First-principles data

crystal	space group	functional	result
RbBaTaS4	P21/m	r2SCAN+rVV10	Bader partial charge averaged over Rb sites 0.84 e; Bader partial charge averaged over Ba sites 1.51 e; Bader partial charge averaged over Ta sites 2.03 e; Bader partial charge averaged over S sites -1.10 e
MnO8P2Sr	P-3	r2SCAN+U	Bader partial charge averaged over Sr sites 1.72 e; Bader partial charge averaged over Mn sites 2.14 e; Bader partial charge averaged over P sites 3.87 e; Bader partial charge averaged over O sites -1.45 e
B4Mo3Ru10Sc3	Amm2	r2SCAN	Bader partial charge averaged over Sc sites 1.60 e; Bader partial charge averaged over Mo sites 0.77 e; Bader partial charge averaged over Ru sites -0.59 e; Bader partial charge averaged over B sites -0.31 e
La7Sn	Fm-3m	r2SCAN	Bader partial charge averaged over La sites 0.27 e; Bader partial charge averaged over Sn sites -1.87 e
C14H10BrNO2	P-1	r2SCAN+rVV10	Bader partial charge averaged over C sites 0.22 e; Bader partial charge averaged over H sites 0.07 e; Bader partial charge averaged over O sites -1.19 e; Bader partial charge averaged over N sites -1.27 e; Bader partial charge averaged over Br sites -0.06 e
C10H18CaCl2N2O4	P21/c	r2SCAN+rVV10	Bader partial charge averaged over Ca sites 1.66 e; Bader partial charge averaged over C sites 0.46 e; Bader partial charge averaged over O sites -1.31 e; Bader partial charge averaged over N sites -1.07 e; Bader partial charge averaged over H sites 0.15 e; Bader partial charge averaged over Cl sites -0.79 e
Al2BaGeO6	C2/c	r2SCAN	Bader partial charge averaged over Ba sites 1.64 e; Bader partial charge averaged over Al sites 2.57 e; Bader partial charge averaged over Ge sites 2.47 e; Bader partial charge averaged over O sites -1.54 e
As2NiPdSr	I-4m2	r2SCAN	Bader partial charge averaged over Sr sites 1.41 e; Bader partial charge averaged over Ni sites 0.02 e; Bader partial charge averaged over Pd sites -0.39 e; Bader partial charge averaged over As sites -0.52 e
AcAlF6	R-3m	r2SCAN	Bader partial charge averaged over Al sites 2.64 e; Bader partial charge averaged over Ac sites 2.56 e; Bader partial charge averaged over F sites -0.87 e
CrF12Li6	R-3	r2SCAN	Bader partial charge averaged over Li sites 0.92 e; Bader partial charge averaged over Cr sites 2.53 e; Bader partial charge averaged over F sites -0.67 e
Bi2Hf3Ni4Sb2	I-42m	r2SCAN	Bader partial charge averaged over Hf sites 1.59 e; Bader partial charge averaged over Ni sites -0.77 e; Bader partial charge averaged over Bi sites -0.34 e; Bader partial charge averaged over Sb sites -0.50 e
Sc3Ga2Al	P4/mmm	r2SCAN	Bader partial charge averaged over Sc sites 1.34 e; Bader partial charge averaged over Ga sites -1.39 e; Bader partial charge averaged over Al sites -1.23 e
NbRb2STe2	P-1	r2SCAN+rVV10	Bader partial charge averaged over Rb sites 0.81 e; Bader partial charge averaged over Nb sites 1.44 e; Bader partial charge averaged over Te sites -1.00 e; Bader partial charge averaged over S sites -1.06 e
Cu4O10Se3	P-1	r2SCAN+U	Bader partial charge averaged over Cu sites 1.25 e; Bader partial charge averaged over Se sites 2.07 e; Bader partial charge averaged over O sites -1.12 e
BaNa2O7U2	I4/mmm	r2SCAN+U	Bader partial charge averaged over Na sites 0.87 e; Bader partial charge averaged over Ba sites 1.60 e; Bader partial charge averaged over U sites 2.81 e; Bader partial charge averaged over O sites -1.28 e
Bi3CaO14Ru4	C2	r2SCAN	Bader partial charge averaged over Ca sites 1.62 e; Bader partial charge averaged over Bi sites 2.01 e; Bader partial charge averaged over Ru sites 1.93 e; Bader partial charge averaged over O sites -1.10 e
FeGa4Rh3	P4/mmm	r2SCAN	Bader partial charge averaged over Fe sites 0.05 e; Bader partial charge averaged over Rh sites -0.69 e; Bader partial charge averaged over Ga sites 0.50 e
Au6Zn5Sn	P2/m	r2SCAN	Bader partial charge averaged over Au sites -0.61 e; Bader partial charge averaged over Zn sites 0.61 e; Bader partial charge averaged over Sn sites 0.61 e
AgIn5Ti6	Cmmm	r2SCAN	Bader partial charge averaged over Ti sites 0.94 e; Bader partial charge averaged over Ag sites -1.19 e; Bader partial charge averaged over In sites -0.89 e
IrRh3Zn4	P4/mmm	r2SCAN	Bader partial charge averaged over Rh sites -0.45 e; Bader partial charge averaged over Ir sites -0.65 e; Bader partial charge averaged over Zn sites 0.50 e
LaMoO4	I41/a	r2SCAN+U	Bader partial charge averaged over La sites 2.25 e; Bader partial charge averaged over Mo sites 2.54 e; Bader partial charge averaged over O sites -1.20 e
YFeGa	C2/m	r2SCAN	Bader partial charge averaged over Y sites 1.53 e; Bader partial charge averaged over Fe sites -0.70 e; Bader partial charge averaged over Ga sites -0.83 e
C20H15N2OP	P-1	r2SCAN+rVV10	Bader partial charge averaged over C sites -0.02 e; Bader partial charge averaged over H sites 0.08 e; Bader partial charge averaged over P sites 3.21 e; Bader partial charge averaged over O sites -1.51 e; Bader partial charge averaged over N sites -1.25 e
sodium stannate trihydrate	R-3	r2SCAN+rVV10	Bader partial charge averaged over Na sites 0.88 e; Bader partial charge averaged over Sn sites 2.58 e; Bader partial charge averaged over O sites -1.30 e; Bader partial charge averaged over H sites 0.57 e